Calculated properties

Crystal & Space group & Case & Theory & Remark & Result & observed \\
\hline
In3NAs2 & P3m1 & - & MACE-MPA-0 (machine-learned potential) & - & atomic volume 24.7 Å³/atom & - \\
TaNbN & P3m1 & neutral H interstitial, 27-atom cell & PBEsol & - & largest displacement of a host atom 0.044 angstrom & - \\
RbO3Br & R3m & - & PBEsol & - & ε∞ (isotropic average) 2.961; static refractive index n(0) averaged over directions 1.721; optical anisotropy Δn (ne − no) -0.142 & - \\
YSc2AlN4 & P2/m & - & PET-OMAD-S (machine-learned potential) & - & formation energy -1.69 eV/atom & - \\
SnSi2Ge3 & P3m1 & (11-20) surface, 4.1 Å film, hydrogen-capped & PET-OMAD-S (machine-learned potential) & - & surface energy γ relative to the bulk crystal and gas-phase H2 0.242 J/m2 & - \\
Al2O3 & P3121 & (0001) surface, 11.0 Å film & PET-OMAD-S (machine-learned potential) & - & surface formation energy 1.48 J/m2 & Al2O3 (phase not stated): mean surface energy = 0.905 J/m² (face) \\
ordered Mg0.875Zn0.125O & Cmmm, no. 65 & gold-for-magnesium substitution (site 3 of 3), doped with 7.14% gold & PBE0@PBE & doubtful & calculated max. energy gap near EF 2.765 eV & - \\
ZrTiGe2 & Pmma & neutral Ti vacancy, 32-atom cell & PBEsol & - & mean outward displacement of first-shell atoms from the defect site -0.085 angstrom; largest displacement of a host atom 0.374 angstrom & - \\
Ag & Fm-3m & (111) surface, 4.7 Å film & PBEsol & - & surface formation energy 0.99 J/m2 & Ag (Fm-3m): mean surface energy = 1.14 J/m² (crystal-vapor) \\
pyrite-type CuS2 & - & neutral interstitial oxygen atom, 24-atom simulation cell, S-rich chemical potentials & PBE & - & E_f -0.10 eV & - \\
Ag4TiS4 & I-42m & (100) surface, 11.8 Å film & PET-MAD-S 1.6 (machine-learned potential) & - & surface formation energy 0.48 J/m2 & - \\
MoRuGe2(100) & P21, no. 4 & 14.7 Å thin film & r2SCAN & doubtful: it includes the strain energy of another functional's geometry & surface formation energy 2.06 J/m2 & - \\